Computed values

PBEsol + Boltzmann transport with a constant mean free path run on orthorhombic AuTe2I (Pmma, no. 51), r2SCAN-optimized geometry with lattice parameters b < c < a (remark: the same calculation in r2SCAN missed its lab check; without dispersion, so weakly bound layers or chains may lie too far apart; its Fermi surface is small, so slight doping could change this greatly; so anisotropic that a polycrystal's value can lie far from the mean) finished: apparent charge-carrier density from the modulus of the mean Hall constant at 295 K = 0.0696 ×10²² cm⁻³, Hall mobility per nanometre of carrier mean free path (T = 295 K) = 5.25 cm² V⁻¹ s⁻¹
HSE06 + Boltzmann transport with a constant mean free path run on cubic RuLu (Pm-3m, no. 221), r2SCAN-optimized geometry (remark: the same calculation in r2SCAN missed its lab check) finished: apparent charge-carrier density from the modulus of the mean Hall constant at 295 K = 8.23 ×10²² cm⁻³, Hall mobility per nanometre of carrier mean free path (T = 295 K) = 0.987 cm² V⁻¹ s⁻¹
LAK + Boltzmann transport with a constant mean free path run on Na (Im-3m), r2SCAN structure (remark: the same calculation in r2SCAN missed its lab check) finished: apparent charge-carrier density from the modulus of the mean Hall constant at 295 K = 2.66 ×10²² cm⁻³, Hall mobility per nanometre of carrier mean free path (T = 295 K) = 1.65 cm² V⁻¹ s⁻¹
PBEsol + Boltzmann transport with a constant mean free path run on hexagonal OsHfP (P-62m, no. 189), r2SCAN-optimized geometry (remark: the same calculation in r2SCAN missed its lab check; so anisotropic that a polycrystal's value can lie far from the mean) finished: apparent charge-carrier density from the modulus of the mean Hall constant at 295 K = 1.14 ×10²² cm⁻³, Hall mobility per nanometre of carrier mean free path (T = 295 K) = 3.49 cm² V⁻¹ s⁻¹